PBEsol ΔSCF on r2SCAN+rVV10 geometries gives a Hf atom (in C12H33HfN4; bonded to 4 N, and to 2 O of the surface) of reacted Hf(NEtMe)4 (turned into C12H33HfN4 (with H from the slab, on Hf and O)) on hydroxylated monoclinic HfO2(-111), with 2.3 terminal OH, 2.3 bridging OH and 2.3 H2O per nm² (coverage 0.76 per nm²) (remark: not checked against measurements; other products may be lower; less sure for a transition metal in a compound) a Hf 4f7/2 binding energy shift relative to Hf bonded to 4 N in gas-phase Hf(NEtMe)4 of 0.49 eV. PBEsol ΔSCF on r2SCAN+rVV10 geometries gives a Hf atom (bonded to 4 F, and to F of the surface) of intact adsorbed HfF4 on (0001)-oriented β-Si3N4 with 6.0 F per nm² and 6.0 NH per nm² (coverage 0.67 per nm²) (remark: not checked against measurements; less sure for a transition metal in a compound) a Hf 4f7/2 BE shift from Hf with 4 bonded F neighbors in HfF4 vapor of -1.48 eV.